DFT results

When Sc$_{2}$AlGe$_{2}$ (P4/mbm) is calculated with GGA-PBE, the crystal density is 4.72 g/cm³, the energy relative to the most stable decomposition products is 13 meV per atom, the cohesive energy is 4.50 eV atom⁻¹ and the electronic density of states at the Fermi level N(E$_{F}$) is 0.41 per eV per atom.
When paraelectric CsH$_{2}$PO$_{4}$ is calculated with HSE, the calculated electronic band gap is 7.3 eV.